Calculated properties

amorphous InGaZnO4 of low density (5.24 g/cm³), O atom (neighbours Ga at 1.84 Å (which has 4 O), Zn at 1.88 Å (3 O), In at 2.15 Å (5 O); 2.98 Å from the defect) at an O vacancy (charge +2; the missing O was bonded to 1 In, 1 Ga and 1 Zn; nearest metals In at 2.2 Å, Zn at 2.2 Å, Ga at 2.8 Å, Zn at 3.1 Å and In at 3.5 Å) | LAK with a full core hole on r²SCAN geometries (remark: such values missed their lab check; a learned potential made the glass; includes a lasting rearrangement of the glass) | shift of the onset of the O K-edge absorption (relative to the same atom without the defect): 0.16 eV | shift of the centroid of the O K-edge absorption (relative to the same atom without the defect): 0.07 eV